Computed values

| crystal | space group | theory | volume [Å³/atom] |
|---|---|---|---|
| Zn₅Sr₂Ge₃ | #99 | r2SCAN meta-GGA | 20 |